| Formula | Symmetry | Case | Method | Result |
|---|---|---|---|---|
| ScInS2 | R-3m, no. 166 | - | DFT-HSE06 | enthalpy of formation -1.44 eV/atom |
| Fe4Ni3 | R3m, no. 160 | (11-20) face, thickness t = 6.2 Å | DFT-r2SCAN | mean nearest-neighbour (NN) spacing 2.405 Å; slab thickness between the outermost nuclei 5.147 Å; shortest interatomic contact 2.312 Å |
| Ti6WCo5 | Immm, no. 71 | - | EAM (force field) | atomic volume 14.8 Å³/atom |
| ordered Mg0.75Zn0.25Cu2 | Cm, no. 8 | Pt_{Cu} (site 3 of 4), on 1 of 24 sublattice sites | DFT-HSE06 | density of states N(E) averaged over approximately EF ± 0.4 eV 0.280 states/eV per atom |